DFT results

With GGA-PBEsol, we obtain for a 2D form of In₃AlGa₂Se₆ (both in-plane lattice constants changed by +4.8%) an average distance from each atom to its closest neighbor of 2.586 Å, a thickness between the outermost atoms of 4.921 Å, a minimum distance from Se to its nearest neighbors of 2.515 Å and a maximum first-shell bond length around selenium of 2.673 Å.
Calculations on Mg₂GaAl₃O₈ (Cm, monoclinic) (uniaxial strain ∥ [010]: +1.5%) with PBEsol+D3 yield an electron band mass of 0.34 m_e.
Calculations on NbNCl (Pmn2₁, orthorhombic) with DFT-LDA (remark: doubtful: it includes the strain energy of another functional's geometry) yield an E_form of -1.24 eV per atom.
With HSE06@PBE, we obtain for tin carbide (P6₃mc, hexagonal) (at 16 GPa) a calculated band gap of 2.33 eV.
Calculations on Li₈HfO₆ (R3̄, rhombohedral) with rSCAN yield a calculated band gap of 5.78 eV.
Calculations on Sr₃ZrSn₂O₉ (Cmmm, orthorhombic) (-2% biaxial strain parallel to (010)) with GGA-PBEsol yield an electron band mass of 0.32 m_e.
Calculations on hcp ruthenium (-1.6% biaxial strain parallel to (101̄0)) with GGA-PBE (remark: without LO-TO splitting) yield a highest Γ-point phonon frequency of 281 cm-1.
Calculations on In2NP (P3m1) (+1.6% uniaxial strain along [1-100], other dimensions held) with PBE+D3 yield a density of states within about 0.2 eV of the Fermi energy of 0.122 states/eV per atom, a strain energy of 1.842 meV atom⁻¹ and a uniaxial stress (+ tensile, − compressive) of 1.801 GPa.
With HSE, we obtain for MgHgZnS₃ (P3m1, trigonal) (-2.4% biaxial strain parallel to (0001)) a calculated band gap of 1.95 eV.
Calculations on InGaAl₂P₄ (Cm, monoclinic) ((001) in-plane biaxial strain of -4.5%, no out-of-plane cell relaxation) with HSE06@PBE yield a calculated band gap of 1.70 eV.
Calculations on Sc₄InAlN₆ (C2/m, monoclinic) (uniaxial strain ∥ [001]: -1%) with PET-OMat-S (machine-learned potential) yield an average volume per atom of 11.2 A^3/atom.
With PW91, we obtain for Zn₂ZrTiO₆ (R3, rhombohedral) (remark: doubtful: it includes the strain energy of another functional's geometry) an E_form of -2.50 eV per atom.